Simulation summary

- Ba2InUS6 (P21/c): r²SCAN bulk modulus 46 GPa
- Bi2Mg2Na (P-3m1): r2SCAN+rVV10 bulk modulus 26 GPa
- Ga3N4Zn2 (Pbam): r²SCAN bulk modulus 156 GPa
- gadolinium aluminum garnet (Gd3Al5O12) (Ia-3d): r²SCAN bulk modulus 185 GPa
- LiNaTe (Pnma): r2SCAN+rVV10 bulk modulus 27 GPa
- KO6Te2 (R-3m): r²SCAN bulk modulus 105 GPa
- WO3 (Fd-3m): r²SCAN bulk modulus 137 GPa [expt.: WO3 (P21/c): bulk modulus 27 GPa]
- nitrosonium hexafluorophosphate ((NO)(PF6)) (Cc): r2SCAN+rVV10 bulk modulus 23 GPa
- lead metastannate (PbSnO3) (R3c): r2SCAN+rVV10 bulk modulus 144 GPa
- ZnCo3S4 (P-4m2): r²SCAN bulk modulus 73 GPa
- YMo2SbO9 (C2/c): r²SCAN bulk modulus 53 GPa
- AsGeNb2Si2 (P4mm): GGA-PBEsol bulk modulus 166 GPa